DFT results

Crystal & System & Functional & Remark & Result \\
\hline
clean amorphous InGaZnO$_{4}$ surface & Cl atom (bonded to Cl, and to O of the surface) of intact adsorbed Cl2, coverage 0.86 per nm² & r2SCAN ΔSCF on r2SCAN+rVV10 geometries & not checked against measurements; one small patch, and a learned potential made the glass; partly dissociated, with a bond stretched by over 18%; at best metastable, as a reacted form is lower; less sure, as electrons probably drifted into a level that the hole pulls down & Cl 2p3/2 BE shift (reference: Cl attached to Cl in Cl$_{2}$ vapor) -1.66 eV; final-state part of ΔBE(Cl 2p3/2) vs. Cl bonded to Cl in Cl$_{2}$(g) -2.47 eV \\
H$_{2}$PO$_{4}$⁻-mediated Si–N bond breaking in the Si(OH)$_{3}$-N(SiH$_{3}$)$_{2}$ cluster model of silicon nitride in water & 3 further explicit waters, etchant at 1 mol/L, associative path & PBE0-D3(BJ)/SMD//B3LYP-D4 & this method missed its lab check & G$_{rel}$ of the product complex (25 °C, reference: infinitely separated reactants) -22.2 kJ mol⁻¹ \\